Crystal & Space group & Case & Theory & Remark & Result & lab value \\
\hline
In2Al4N3Sb3 & P3m1 & - & r2SCAN & - & calculated bandgap 0.0 eV & - \\
YIrFeB2 & I-4m2 & - & HSE06 & - & calculated bandgap 0.0 eV & - \\
FrCs3H4O4 & P1 & P1 order with 40% unlike pairs & r2SCAN & - & ΔE relative to the P1 ordered structure (50% unlike pairs) -0.239 meV atom⁻¹ & - \\
Ta4IrZn3 & Pmmm & - & HISS & - & DOS within ~0.2 eV of EF 0.326 states/eV per atom; shear modulus (VRH average) 86.14 GPa; isotropic Young's modulus in the Voigt–Reuss–Hill (VRH) scheme 226.0 GPa; polycrystalline Poisson's ratio ν (Hill average) 0.312; polycrystalline longitudinal sound velocity 4.636 km/s; polycrystalline transverse sound velocity 2.425 km/s & - \\
BaCaMg4Sb4 & Cmmm & - & r2SCAN & - & E_form -0.8 eV/atom & - \\
LiO2Br & Cmcm & - & HSE06+D3(BJ) & - & calculated bandgap 3.4 eV & - \\
W3CrO12 & Cm & - & rev-vdW-DF2 & doubtful: the cell's symmetry or starting geometry may have kept it from a lower structure & calculated direct gap Eg,dir 1.240 eV & - \\
CoNi2Si3 & P4/mmm & - & SevenNet-0 (machine-learned potential) & doubtful: it relaxed to a cell whose proportions differ from the given one's by over 8% & E_form -0.4 eV/atom & - \\
La2TeS & R-3m & - & PET-OMat-S (machine-learned potential) & without LO-TO splitting & top zone-centre optical mode 257 1/cm & - \\
Ca2Cu2AsSb & Ama2 & - & PBEsol & - & atomic volume 21 Å^3/atom & - \\
TiRh & Pmma & - & PBEsol & - & E_form -0.8 eV/atom & TiRh (phase not stated): formation enthalpy = -143 kJ/mol (calorimetry at 1400 K, high-temperature mixing calorimetry) \\
TiPtS2Se2 & P-3m1 & -0.75% biaxial strain in the (11-20) plane & B3LYP & - & calculated bandgap 0.6 eV & - \\
ZrTiWTe6 & P-31c & - & r2SCAN+rVV10 & - & DOS within ~0.4 eV of EF 0.577 states/eV per atom; energy difference ΔE with respect to the P312 ordered configuration -0.247 meV atom⁻¹ & - \\
MgV2B6 & P6/mmm & - & r2SCAN & - & atomic volume 8 Å^3/atom & - \\
CsErO2 & R-3m & - & PBEsol & - & net spin moment 0.8 μB/atom & - \\
CsVCl6 & F-43m & - & SCAN & - & electron band mass 2.71 m₀ & - \\